Simulation summary

Task: estimate the r2SCAN+SOC result for TaNbSi$_{3}$C$_{5}$ (space group P3m1).
Answer: density of states within about 0.4 eV of the Fermi level 0.305 states/eV per atom

Q: What does SOGGA11 give for gallium incorporated on the aluminum sublattice in Pt$_{5}$AlSi (space group P4/mmm) (1 in every 4 substituted)?
A: The density of states within about 0.4 eV of the Fermi level is 0.450 states/eV per atom.